DFT results

Task: estimate the rev-vdW-DF2 result for RuO adsorbed on Ru(0001) already carrying 7.9 O adatoms per square nanometre (1.02 nm² cell).
Answer: shortest adsorbate-surface Ru-Ru bond length 2.39 Å and intra-adsorbate Ru–O bond length 1.68 Å

Q: What does optB88-vdW//r2SCAN+rVV10 give for RuO4 adsorbed on amorphous SiO2 slab terminated by 4.1 F per nm² (1.45 nm² cell) (remark: not checked against measurements; one patch of a glass that a learned potential made; the slab has a lower form)?
A: The non-dissociative adsorption energy (negative if bound) is -0.60 eV.

Task: estimate the ωB97M-V//ωB97X-D3(BJ) result for the gas-phase reaction RuCp2 + Si(OH)3(Si(OH)3) → Ru(Si(OH)3)Cp + Si(OH)3(cyclo[CHCHCHCHCH]) (second reactant: a molecular model of an oxygen vacancy, which is an Si-Si bond; surface modeled: silica) (remark: not checked against measurements; the new group bends back onto the metal, which a surface may not allow).
Answer: enthalpy of reaction at 298 K 273.5 kJ mol⁻¹, Gibbs free energy change for the reaction at 100 °C and 1 bar 258.7 kJ mol⁻¹, Gibbs free energy change for the reaction at 200 °C and 1 bar 254.8 kJ mol⁻¹, Gibbs free energy change for the reaction at 300 °C and 1 bar 250.9 kJ mol⁻¹ and Gibbs free energy change for the reaction at 400 °C and 1 bar 247.0 kJ mol⁻¹

Q: What does PBE0-D3(BJ)//ωB97X-D3(BJ) give for the electron-induced loss of a singly charged iodine cation from gas-phase GaI3 leaving neutral GaI2 and 2 free electrons (remark: not checked against measurements)?
A: The 0 K thermochemical threshold energy is 13.13 eV.